Calculated properties

Compound & System & Functional & Remark & Result \\
\hline
F on O's site in amorphous In-Zn oxide (In:Zn = 5:1) & at an O site originally bonded to In at 2.08 Å, In at 2.13 Å, In at 2.17 Å, In at 2.27 Å, Fermi level at the conduction band minimum, against ½F2 and ½O2 & DD-PBE0 & a learned potential made the glass; not checked against measurements; one site in one model; includes a lasting rearrangement of the glass & formation energy in charge state +1 -1.25 eV \\
NH on NH-precovered Rh(111) (precoverage 6.0 nm⁻²) & slab area 1.01 × 10⁻¹⁴ cm² per cell & rev-vdW-DF2 & this method missed its lab check on clean surfaces & formation energy relative to NH$_3$(g) and H$_2$(g) 0.43 eV; weakening of adsorption relative to the clean surface (positive if weaker) 0.68 eV \\
Ti(cyclo[CCHCHCHCHCH])(C6H6) adsorbed on Si-terminated C49-TiSi2(021) (axes a < c < b) & - & rev-vdW-DF2 & this method missed its lab check & formation energy relative to Ti(s), CH$_4$(g) and H$_2$(g) 10.73 eV \\
Ru(cyclo[CH2CHCHCHCHCH])(cymene) adsorbed on Ru(10-11) & cymene: p-cymene & r2SCAN+rVV10//rev-vdW-DF2 & the same calculation in rev-vdW-DF2 missed its lab check & formation energy relative to Ru(s), CH$_4$(g) and H$_2$(g) 12.30 eV \\
N on O's site in amorphous In-Zn oxide (In:Zn = 2:1) & at an O site originally bonded to In at 2.09 Å, In at 2.22 Å, In at 2.25 Å, Zn at 2.47 Å, Fermi level at the conduction band minimum, against ½N2 and ½O2 & HISS & a learned potential made the glass; not checked against measurements, and a related check on crystals missed; a single hole may be bound too weakly; one site in one model & formation energy in charge state 0 4.74 eV \\
O vacancy in the vicinity of the a-InGa$_3$Zn$_2$O$_8$/a-Al$_2$O$_3$ interface & distance to interface 1 = 6.3 Å, in a-InGa$_3$Zn$_2$O$_8$, neighbors 1 × Ga, 2 × In, 1 × Zn, E$_F$ − E$_{VBM}$(a-InGa$_3$Zn$_2$O$_8$) = 0, μ from the O$_2$ molecule & HISS & one site in one model; a lower structure may be missing; not checked against measurements & defect formation energy in charge state +2 -3.73 eV \\
H_i near the SiO$_2$/4H-SiC interface on the polar c-plane faces & 2.0 Å into the amorphous SiO2 from interface 2, the C face, (000-1), of 4H-SiC against SiO2, bonded to 1 O at charge +1, bonded to 1 C at charge -1, Fermi level at the VBM of 4H-SiC, against H2 molecules & HISS & one site in one model; the H stays a proton, with its electrons on the stack's own atoms; not checked against measurements & defect formation energy in charge state 0 0.54 eV \\
near-interface O vacancy in SiO$_2$/Si$_3$N$_4$ & distance to interface 2 = 4.1 Å, in a-SiO$_2$, Si coordination number 2, E$_F$ − E$_{VBM}$(a-Si$_3$N$_4$) = 0, μ from the O$_2$ molecule & HISS & one site in one model; includes a wider rearrangement of the stack; not converged with the cell's size; not checked against measurements & defect formation energy in charge state -2 12.15 eV \\